First-principles data

Q: What does HSE06 on r2SCAN geometries give for an In atom (bonded to 5 O and 1 H; to 6 O without the defect; 1.92 Å from the defect) at an O vacancy holding one H (charge +1; as H on metal; the missing O was bonded to 1 In, 1 Ga and 2 Zn; nearest metals Zn at 1.6 Å, In at 2.2 Å, Zn at 2.6 Å, Ga at 3.1 Å and In at 3.4 Å) in amorphous InGaZnO4 quenched at 270 K/ps (remark: such values missed their lab check, which had only other elements; a learned potential made the glass; includes a lasting rearrangement of the glass)?
A: The C_Q(¹¹⁵In) is -96 MHz.